At the BEEF-vdW level, the MgNi5P2 (0 1 0) surface (space group Immm, no. 71) (thickness t = 6.4 Å) (remark: doubtful: it includes the strain energy of another functional's geometry) shows a surface energy γ of 1.68 J/m².
According to PBEsol+DMFT, W_Nb in NiNbP2 (space group P6_3/mmc, no. 194) (1/8 substitution) has a maximum dynamically screened moment of a d shell in the paramagnetic state of 0.072 μB and a max. d-shell μ_inst of 1.710 μB.
At the DFT-r2SCAN level, the Sc2TiMnSi2 (0 0 1) surface (space group P-4m2, no. 115) (thickness t = 7.0 Å) (remark: doubtful) shows a density of states within about 0.2 eV of the Fermi energy of 0.563 states/eV per atom, a spin polarization P close to the Fermi level of -2.10 % and a largest local magnetic moment (spin contribution) of 3.029 μB.
According to DFT (LDA), a sheet of AlAsSiS (space group P3m1) (1 layer) has a conduction-band effective mass of 0.58 m0.
At the DFT-PBEsol level, the AgCu4 (1 0 1) surface (space group P4/mmm, no. 123) (thickness t = 10.6 Å) shows a workfunction of 4.53 eV.
At the revTPSS level, Ru_Co (12-fold site) in Co2Al5 (space group P6_3/mmc, no. 194) (1/8 substitution) (remark: doubtful: it includes the strain energy of another functional's geometry) shows a substitution energy of -0.26 eV.
At the WC level, L10 CoNi shows a density of states within about 0.2 eV of the Fermi energy of 1.082 states/eV per atom, an average Fermi velocity of 3.434 10⁵ m/s, a spin polarization P close to the Fermi level of -72.84 % and a largest local magnetic moment (spin contribution) of 1.669 μB. In the lab, CoNi (Fm-3m) shows an ordered moment of 1.8 μB (for Co, neutron diffraction).
At the DFT-r2SCAN level, the PtSbAs (1 1 0) surface (space group P2_1/c, no. 14) (thickness t = 8.8 Å) shows a nearest-neighbor distance averaged over all atoms of 2.500 Å, a z_max − z_min of the slab's atomic positions of 8.385 Å and a shortest interatomic distance of 2.358 Å.